Within HSE06 on r2SCAN geometries, a hydroxyl's H at an O vacancy holding two H (charge +2) in amorphous Ga-Zn oxide (Ga:Zn = 5:1) (remark: such values missed their lab check, which had only other elements; a learned potential made the glass) is found to have a magnitude of the ²H NQCC C_Q, 8-site average of 0.210 MHz, a minimum magnitude of the ²H quadrupolar coupling constant C_Q over 8 sites of 0.072 MHz, a largest ²H NMR quadrupolar coupling magnitude C_Q in a set of 8 sites of 0.275 MHz and a 1σ dispersion in the magnitude of C_Q (e²qQ/h) for ²H over 8 sites of 0.068 MHz. a single W adatom on Ta(110) with Au in a quarter of its top layer was studied in DFT-PBEsol (remark: not checked against measurements; the added element's arrangement is assumed), where its lowest-barrier direction's hop activation energy equals 1.437 eV and its energy barrier for the exchange mechanism with a surface atom equals 1.047 eV. Within rev-vdW-DF2 with spin-orbit coupling, a 3-layer stack of α-In2Se3-type In2S3 (fourfold side down) in AbBcA BcCaB CaAbC stacking (sites lettered from the bottom, anions in capitals) (remark: not checked against measurements; rough, as the gap is nearly or fully closed) is found to have a layer-projected weight of the conduction band minimum (CBM) on layer 2 from the bottom of 0.00 % and a layer-projected weight of the conduction band minimum (CBM) on layer 3 from the bottom of 99 %. Within DFT-r2SCAN, nitrogen substituting for oxygen near the interface of amorphous Al2O3 on amorphous InGaZn4O7 (d = 0.8 Å from interface 1 into a-Al2O3, first shell 2 Al / 1 Zn) (remark: one site in one model; one charge is only metastable; the glass itself may hold the carrier; the same calculation in HSE06 missed its lab check) is found to have a (+1/0) charge transition level above the VBM of amorphous InGaZn4O7 of -0.60 eV.